First-principles data

a near-interface V_Si at SiO2/relaxed Si0.25Ge0.75(001) (at a depth of 0.2 Å in amorphous SiO2 from interface 1, with 2 O and 2 Si nearest neighbors) was studied in TASK (remark: one site in one model; one charge is only metastable; the defect moves or rebonds away from this site; includes a wider rearrangement of the stack; the same calculation in HSE06 missed its lab check), where its ε(0/-1) − E_VBM, Si0.25Ge0.75 equals 1.08 eV.